Simulation summary

gaseous Ag(N2), name: (dinitrogen)silver by ωB97M-V//ωB97X-D3(BJ) → Ag 5s weight in the excess-electron MO of the relaxed anion 100 %, RMS radius of the excess-electron orbital in the relaxed anion 2.3 Å
SiC (space group P6₃mc, #186), substitutional As on the Si site at the C core of the basal 30° Shockley partial dislocation, 4H polytype, Burgers vector 1/3⟨1-100⟩, line along ⟨11-20⟩, glide plane (0001), core structure: glide set, with its core atoms paired along the line, one defect per 12.3 Å of line by DFT-r2SCAN → nearest-neighbor distance of As at the dislocation core, charge state +1 1.87 Å, net atomic charge of As at the dislocation core from Löwdin population analysis, charge state +1 1.18 e, distance of the lowest-energy site from the dislocation core centre, charge state +1 1.7 Å, excess Voronoi volume, in the undecorated dislocation core, of the lowest-energy site for defect charge +1 -1.4 %